Computed values

crystal  system  functional  result
one antimony atom on an unsupported 1H-phase MoS2 monolayer with one sulfur vacancy on the upper side  where it lands from below  r²SCAN+rVV10  Sb Bader charge 0.50 e; Sb magnetic moment (Hirshfeld) 1.67 μB; total magnetisation 1 μB; nearest-neighbour Sb–S distance 2.47 Å
Sb adatom on free-standing 1H-WS2 monolayer with a WS_3 vacancy cut from the upper face, one W removed with three of its S neighbours  where it lands from below  r²SCAN+rVV10  Sb Bader charge 0.40 e; Sb magnetic moment (Hirshfeld) 0.07 μB; total magnetisation 1 μB; nearest-neighbour Sb–W distance 2.77 Å